First-principles data

Compound; Case; Method; Remark; Result
Σ5(310)[001] STGB in fcc Au; -; PBEsol with spin–orbit coupling + Landauer transport; the same calculation in r2SCAN missed its lab check; "specific resistance 0.265 fΩ m²; mean electron reflection probability 19.0 %; Landauer conductance per area 0.7192 ×10¹⁵ S/m²"
Σ99 (557)[1-10] symmetric tilt grain boundary in fcc Ir; -; LAK + Landauer transport; "the same calculation in r2SCAN missed its lab check; a lower structure may exist"; "specific resistance 0.596 fΩ m²; mean electron reflection probability 52.9 %; Landauer conductance per area 0.8885 ×10¹⁵ S/m²"
bcc Mo(110) / 7.2 C atoms per nm² / hcp Ru(0001) junction; from bottom to top, interface supercell of 14:15 surface cells, strain no more than 1.4%, close-packed rows 11° off those of the crystal before; r2SCAN + Landauer transport; "this method missed its lab check on sharp joins of pure metals; an idealized interface; a lower structure may exist"; "specific resistance 1.19 fΩ m²; mean electron reflection probability (incident from the lower Mo) 55.8 %; mean electron reflection probability (incident from the upper Ru) 68.7 %; Landauer conductance per area 0.5215 ×10¹⁵ S/m²"
the Σ37 (750)[001] symmetric tilt grain boundary in fcc Cu; -; LAK + Landauer transport; the same calculation in r2SCAN missed its lab check; "specific resistance 0.0964 fΩ m²; mean electron reflection probability 10.1 %; Landauer conductance per area 1.048 ×10¹⁵ S/m²"
L12 Al3Sc(111) / 2 atomic planes of rock-salt TiN(001) / L12 Al3Sc(111) junction; bottom to top, 3:10:3 surface-cell matching, strain up to 2.3%, close-packed rows parallel, leads aligned; LAK + Landauer transport; "the same calculation in r2SCAN missed its lab check on sharp joins of pure metals; an idealized interface"; "specific resistance 3.62 fΩ m²; mean electron reflection probability 66.2 %; Landauer conductance per area 0.1830 ×10¹⁵ S/m²"
(20-25)[1-210] STGB in hcp Os; -; PBEsol + Landauer transport; "the same calculation in r2SCAN missed its lab check; a lower structure may exist; may depend on the cell's size"; "specific resistance 0.812 fΩ m²; mean electron reflection probability 54.6 %; Landauer conductance per area 0.6728 ×10¹⁵ S/m²"
(121) TB in C54 TiSi2; with a the shortest axis and c the longest; PBEsol + Landauer transport; the same calculation in r2SCAN missed its lab check on pure metals' clean boundaries; "specific resistance 2.09 fΩ m²; mean electron reflection probability 56.9 %; Landauer conductance per area 0.2723 ×10¹⁵ S/m²"
(201)[010] symmetric tilt GB in C11b-structure WSi2; -; LAK + Landauer transport; "the same calculation in r2SCAN missed its lab check on pure metals' clean boundaries; a lower structure may exist; sensitive to the cell, as the crystal has few channels"; "specific resistance 6.04 fΩ m²; mean electron reflection probability 44.5 %; Landauer conductance per area 0.07368 ×10¹⁵ S/m²"
hcp Ru(0001) / C11b WSi2(110) junction; bottom → top, 3:1 surface cells, ε_max = 2%, close-packed rows ∥; r2SCAN + Landauer transport; "this method missed its lab check on sharp joins of pure metals; an idealized interface; sensitive to the cell, as the crystal has few channels"; "specific resistance 13.3 fΩ m²; mean electron reflection probability (incident from the lower Ru) 96.7 %; mean electron reflection probability (incident from the upper WSi2) 56.6 %; Landauer conductance per area 0.05767 ×10¹⁵ S/m²"
bcc Mo(110) / 1 atomic plane of hcp Ti(0001) / bcc Mo(110) junction; bottom layer first, 15, 14 and 15 surface cells matched in that order, strain at most 0.9%, close-packed rows parallel; r2SCAN + Landauer transport; "this method missed its lab check on sharp joins of pure metals; an idealized interface; a layer is distorted or partly rebuilt"; "specific resistance 0.733 fΩ m²; mean electron reflection probability 45.7 %; Landauer conductance per area 0.6243 ×10¹⁵ S/m²"
Σ53 (6-41)[11-2] symmetric tilt grain boundary in CsCl-type RhAl; -; r2SCAN + Landauer transport; "this method missed its lab check on pure metals' clean boundaries; may not be converged"; "specific resistance 3.50 fΩ m²; mean electron reflection probability 59.8 %; Landauer conductance per area 0.1709 ×10¹⁵ S/m²"
the a fault with a vector of about [0.67 -0.33 0.16], which began as the Al-rich antiphase boundary on (1 1 1) with displacement vector 1/2[1 -1 1] in CsCl-type IrAl; -; LAK + Landauer transport; "the same calculation in r2SCAN missed its lab check on pure metals' clean boundaries; it slid to another displacement vector as it relaxed; may not be converged"; "specific resistance 7.23 fΩ m²; mean electron reflection probability 67.1 %; Landauer conductance per area 0.09285 ×10¹⁵ S/m²"
the C11b MoSi2(110) / 11.3 C atoms per nm² / C11b MoSi2(110) junction; listed from the bottom up, close-packed rows parallel; r2SCAN + Landauer transport; "this method missed its lab check on sharp joins of pure metals; an idealized interface; sensitive to the cell, as the crystal has few channels; a lower structure may exist"; "specific resistance 7.68 fΩ m²; mean electron reflection probability 46.3 %; Landauer conductance per area 0.06029 ×10¹⁵ S/m²"
L1_2 Al3Sc(111)/O/L1_2 Al3Sc(111) junction with 8.1 O atoms/nm²; stack order bottom → top, close-packed atomic rows parallel, both electrodes aligned; r2SCAN + Landauer transport; "this method missed its lab check on sharp joins of pure metals; an idealized interface; a lower structure may exist"; "specific resistance 2.27 fΩ m²; mean electron reflection probability 55.0 %; Landauer conductance per area 0.2428 ×10¹⁵ S/m²"
the Σ3 (11-1)/(-1-15)[1-10] asymmetric tilt grain boundary in rock-salt TiN; -; PBEsol + Landauer transport; "the same calculation in r2SCAN missed its lab check on pure metals' clean boundaries; a lower structure may exist"; "specific resistance 1.83 fΩ m²; mean electron reflection probability (incident from the (11-1) grain) 71.2 %; mean electron reflection probability (incident from the (-1-15) grain) 67.7 %; Landauer conductance per area 0.3805 ×10¹⁵ S/m²"
Σ81 (778)[1-10] symmetric tilt grain boundary in bcc Mo; -; LAK + Landauer transport; the same calculation in r2SCAN missed its lab check; "specific resistance 0.748 fΩ m²; mean electron reflection probability 46.5 %; Landauer conductance per area 0.6216 ×10¹⁵ S/m²"